{"formula": "tetragonal SrPd2SnP", "sg": "I4mm", "xc": "DFT (LDA)", "theoretical bandgap energy [eV]": 0.00}
{"formula": "monoclinic TaNbVWTe8", "sg": "Cm", "case": "biaxial ε_∥ = +1.5%, (100) plane", "xc": "r²SCAN+rVV10", "theoretical bandgap energy [eV]": 0.00}
{"formula": "CaPt2Au4", "sg": "I4/mmm", "case": "+2.4% uniaxial strain along [110]", "xc": "hybrid DFT (HSE06)", "theoretical bandgap energy [eV]": 0.00}
{"formula": "zinc-blende GaN", "sg": "F-43m", "case": "-1.6% uniaxial strain along [110]", "xc": "HSE06@PBE", "theoretical bandgap energy [eV]": 3.00, "measured": "unstrained GaN (zincblende, F-43m): band gap 3.3 eV (0 K, direct)"}
{"formula": "triclinic C4N5O3", "sg": "P-1", "case": "pressurized to 4.5 GPa", "xc": "rVV10", "theoretical bandgap energy [eV]": 0.00}
{"formula": "tetragonal Au2PBi", "sg": "I-42d", "xc": "hybrid DFT (HSE06)", "theoretical bandgap energy [eV]": 0.00}
{"formula": "rhombohedral Ni2VTaO6", "sg": "R3", "xc": "hybrid DFT (HSE06)", "theoretical bandgap energy [eV]": 3.07}
{"formula": "rhombohedral La2CdPtO6", "sg": "R-3", "case": "+1.2% strain applied along the [1-100] axis", "xc": "evGW@r²SCAN", "theoretical bandgap energy [eV]": 4.09}
{"formula": "monoclinic AlGa3Te3Se", "sg": "Cm", "xc": "SOGGA11", "theoretical bandgap energy [eV]": 0.89}
{"formula": "orthorhombic Li5MnPt6", "sg": "Immm", "xc": "DFT (r2SCAN)", "remark": "not the ground state", "theoretical bandgap energy [eV]": 0.00}
{"formula": "PtRhNiAl3", "sg": "P4mm", "case": "+2.4% uniaxial strain along [110], other dimensions held", "xc": "hybrid DFT (HSE06)", "theoretical bandgap energy [eV]": 0.00}
{"formula": "AgCu2SbSe4", "sg": "I-42m", "xc": "SG4", "theoretical bandgap energy [eV]": 0.00}
{"formula": "cubic NbCoCu4", "sg": "F-43m", "case": "biaxial ε_∥ = -3%, (001) plane", "xc": "BEEF-vdW", "theoretical bandgap energy [eV]": 0.00}
{"formula": "GaAlPAs", "sg": "P3m1", "case": "+3% biaxial strain in the (0001) plane", "xc": "QSGW", "theoretical bandgap energy [eV]": 1.96}
{"formula": "monoclinic GaAl5P4N2", "sg": "Cm", "xc": "HSE06@PBE", "theoretical bandgap energy [eV]": 1.03}
{"formula": "Si3Ge4", "sg": "C2/m", "xc": "SCAN+rVV10", "theoretical bandgap energy [eV]": 0.76}